Calculated properties

According to r2SCAN+rVV10, the band of the O-H stretch of hydrogen-bonded OH bonded to Si (one mode per cell) at the reacting site before the step O-HfCl3* + tBuOH → O-HfCl2(OtBu)* + HCl (earlier: HfCl4 binds at O-H and loses Cl as HCl) on hydroxylated α-cristobalite SiO2(101) (single silanols, 4.9 OH/nm²) (1.6 nm² cell) (remark: such values missed their lab check in r2SCAN+rVV10; rough for a hydrogen-bonded group) has a Morse estimate of the anharmonic vibrational wave number of 3417 cm-1.